First-principles data

Compound; Space group; Case; Method; Result; measured
aluminum antimonide (AlSb); F-43m, cubic; -; GW (G₀W₀@PBE); calculated Eg 1.70 eV; band gap = 1.6 eV (sphalerite, 298 K)
CuAsTe2; R-3m, rhombohedral; -; MS2; density of electronic states g(E) within roughly 0.2 eV on either side of the Fermi level 0.382 states/eV per atom; -
magnesium dichloride (MgCl2); -; two-dimensional (2D) nanosheet; AM05; E_vac − E_CBM 1.92 eV; -
Si2CGe; R3m, rhombohedral; uniaxial strain ε = -3% along [0001]; PBE; "density of states at the Fermi level 0.194 states/eV per atom; Fermi velocity averaged over the Fermi surface 6.377 10⁵ m/s; strain energy per atom 7.920 meV/atom; longitudinal stress in uniaxial tension (+) or compression (−) -5.811 GPa"; -